Simulation summary

A two-dimensional (2D) nanosheet of tungsten ditelluride was studied in PBEsol, where its effective mass of electrons equals 0.31 m_0.

GaScInN3 (space group P3m1) was studied in PBE, where its effective mass of electrons equals 0.17 m_0.

In the lab, unstrained TiO2 (anatase, I41/amd) shows an electron mass of 1 m_e (single crystal). Within r2SCAN, anatase titanium dioxide (+1.6% biaxial strain in the (100) plane, other dimensions held) is found to have an effective mass of electrons of 0.66 m_0.

GeSc2Se2Te2 (space group I-4m2) (+2% biaxial strain in the (001) plane, other dimensions held) was studied in mBJ, where its effective mass of electrons equals 0.60 m_0.

Within r²SCAN+D4, rhombohedral BiAlO3 (space group R3c) (-2.25% biaxial strain in the (0001) plane, other dimensions held) is found to have an effective mass of electrons of 0.35 m_0.

BiNbC2 (space group P63mc) (at 0.5 GPa) was studied in PBE+D3(BJ) (remark: doubtful: the gap is so narrow that the bands may be inverted), where its effective mass of electrons equals 0.46 m_0.

Within PBE+D3(BJ), GeSi3O8 (space group C2) (+1% biaxial strain in the (001) plane) is found to have an effective mass of electrons of 0.61 m_0.

Within PBEsol, ordered Ge0.5Si0.5O2 (space group I-4) (-3% uniaxial strain along [100], other dimensions held) is found to have an effective mass of electrons of 0.55 m_0.

Within PBE, a two-dimensional (2D) nanosheet of ScSbTe3 is found to have an effective mass of electrons of 0.28 m_0.

W4SSe7 (space group P3m1) (+2.4% biaxial strain in the (0001) plane) was studied in PBE+D3(BJ), where its effective mass of electrons equals 0.45 m_0.

PbHf2SiO8 (space group P2) was studied in LDA, where its effective mass of electrons equals 0.66 m_0.

Within PBEsol, Ga2PAs (space group P3m1) (+4.5% biaxial strain in the (0001) plane) (remark: doubtful: the gap is so narrow that the bands may be inverted) is found to have an effective mass of electrons of 0.12 m_0.

Within LDA, Na2Zn3Te4 (space group P-43m) is found to have an effective mass of electrons of 0.09 m_0.

Within PBEsol, ordered In0.25Ga0.75Se0.75S0.25 (space group P3m1) is found to have an effective mass of electrons of 0.11 m_0.

Zn5Se4Te (space group I-4m2) (+4.5% shear strain between [110] and [001]) was studied in PBEsol, where its effective mass of electrons equals 0.09 m_0.

ordered W0.5Mo0.5S0.5Te1.5 (space group Pmc21) was studied in rev-vdW-DF2, where its effective mass of electrons equals 0.55 m_0.

Pb2BiTaO6 (space group Amm2) (-2.25% biaxial strain in the (001) plane, other dimensions held) was studied in PBEsol, where its effective mass of electrons equals 0.49 m_0.

AlTaC2 (space group P63mc) was studied in LDA, where its effective mass of electrons equals 0.43 m_0.

Within LDA, Se (space group P3121) (+0.75% biaxial strain in the (0001) plane) is found to have an effective mass of electrons of 0.09 m_0.

Experimentally, unstrained SiC (phase not stated) has an electron mass of 0.6 m_e. Within PBEsol, 33R-SiC (space group R3m) (+1.6% uniaxial strain along [0001]) is found to have an effective mass of electrons of 0.49 m_0.

MgCdZn4S6 (space group R3m) was studied in LDA, where its effective mass of electrons equals 0.17 m_0.

Within PBEsol, YLuSi2O7 (space group C2) is found to have an effective mass of electrons of 0.48 m_0.

As measured, Si3N4 (amorphous) has an electron mass of 0.5 m_e (film, approximate value). Within PBE, α-Si3N4 (space group P31c) (+2.4% uniaxial strain along [11-20], other dimensions held) is found to have an effective mass of electrons of 0.53 m_0.

ordered SnZr0.5Ti0.5O3 (space group Pmm2) (-3% uniaxial strain along [010]) was studied in PBEsol, where its effective mass of electrons equals 0.32 m_0.